Calculated properties

WZr7Sr8O24 in P-1, No. 2 by r2SCAN0 → computed electronic band gap 2.65 eV
Pd2Mg in Fd-3m, No. 227 by r2SCAN → computed electronic band gap 0.00 eV
InN by HSE06 → computed electronic band gap 0.71 eV; vs experimental value: band gap 0.7 eV (300 K, direct)
scheelite-type HfSiO4 in I41/a, No. 88 by HSE06 → computed electronic band gap 6.75 eV; vs experimental value: HfSiO4 (amorphous): band gap 6.0 eV